Calculated properties

rhombohedral Ta-Fe-Mn compound Ta2Fe3Mn in No. 166 was studied in r2SCAN, where its mass density equals 12.04 g/cm³, its ⟨d_NN⟩ equals 2.556 Å, its unit cell dimension a equals 4.825 Å, its c-axis length equals 12.00 Å and its average nearest-neighbor distance at the 6-coordinate Fe site equals 2.421 Å.

orthorhombic BaIBr in No. 62 was studied in r2SCAN, where its mass density equals 5.020 g/cm³, its ⟨d_NN⟩ equals 3.416 Å, its unit cell dimension a equals 8.784 Å, its unit-cell edge length b equals 5.109 Å, its c-axis length equals 10.15 Å and its average nearest-neighbor distance at the 3-coordinate I site equals 3.684 Å. In experiments on BaIBr (Pnma), the density is 5.2 g/cm³ (single crystal, Eu-doped).

tetragonal Au-Cu compound Au5Cu in No. 123 was studied in r2SCAN, where its mass density equals 17.55 g/cm³, its ⟨d_NN⟩ equals 2.780 Å, its unit cell dimension a equals 2.881 Å, its c-axis length equals 11.95 Å and its average nearest-neighbor distance at the 12-coordinate Au site equals 2.885 Å.

zinc blende HgTe was studied in r2SCAN, where its mass density equals 7.673 g/cm³, its ⟨d_NN⟩ equals 2.847 Å, its unit cell dimension a equals 6.574 Å and its mean Hg–neighbor distance (4 nearest neighbors) equals 2.847 Å. In experiments on HgTe (F-43m), the density is 8.04 g/cm³ (coloradoite, average value) and a = 6.429 Å (sphalerite, 298 K).

Within PBEsol, tetragonal Ti-Ta-In compound Ti2TaIn in No. 123 is found to have a mass density of 9.150 g/cm³, a ⟨d_NN⟩ of 2.811 Å, a unit cell dimension a of 3.323 Å, a c-axis length of 6.436 Å and an average nearest-neighbor distance at the 14-coordinate In site of 3.082 Å.

Within HSE06, Cu2CdSiS2TeSe in P1 is found to have a mass density of 5.018 g/cm³, a ⟨d_NN⟩ of 2.311 Å, a unit cell dimension a of 5.712 Å, a unit-cell edge length b of 5.721 Å, a c-axis length of 6.705 Å and a mean Se–neighbor distance (4 nearest neighbors) of 2.491 Å.

Within PBEsol, Mn5Cu in Cmmm (remark: doubtful) is found to have a mass density of 8.646 g/cm³, a ⟨d_NN⟩ of 2.471 Å, a unit cell dimension a of 3.534 Å, a unit-cell edge length b of 10.58 Å, a c-axis length of 3.474 Å and an average nearest-neighbor distance at the 12-coordinate Cu site of 2.486 Å.

Within r2SCAN, W4CuAl3 in P3m1 is found to have a mass density of 12.00 g/cm³, a ⟨d_NN⟩ of 2.703 Å, a unit cell dimension a of 2.793 Å, a c-axis length of 18.03 Å and an average nearest-neighbor distance at the 12-coordinate W site of 2.812 Å.

Within r2SCAN, RuRh2 in P-3m1 is found to have a mass density of 12.44 g/cm³, a ⟨d_NN⟩ of 2.653 Å, a unit cell dimension a of 2.682 Å, a c-axis length of 6.574 Å and an average nearest-neighbor distance at the 12-coordinate Ru site of 2.668 Å.

Within r2SCAN, PtS in R3m is found to have a mass density of 11.11 g/cm³, a ⟨d_NN⟩ of 2.345 Å, a unit cell dimension a of 10.17 Å, a c-axis length of 3.411 Å and an average nearest-neighbor distance at the 5-coordinate S site of 2.466 Å. Experiment gives PtS (tetragonal, P42/mmc) a density of 10.25 g/cm³ (298 K).

Rb2PtTe2 in Immm was studied in r2SCAN, where its mass density equals 5.831 g/cm³, its ⟨d_NN⟩ equals 3.056 Å, its unit cell dimension a equals 4.019 Å, its unit-cell edge length b equals 8.176 Å, its c-axis length equals 10.77 Å and its average nearest-neighbor distance at the 2-coordinate Te site equals 2.661 Å.

Within HSE06, rhombohedral RbN3 (rubidium nitride) in No. 166 is found to have a mass density of 2.202 g/cm³, a ⟨d_NN⟩ of 1.640 Å, a unit cell dimension a of 4.478 Å, a c-axis length of 16.60 Å and an average nearest-neighbor distance at the 6-coordinate Rb site of 3.037 Å. Experiment gives RbN3 (tetragonal, I4/mcm) a density of 2.79 g/cm³ (298 K).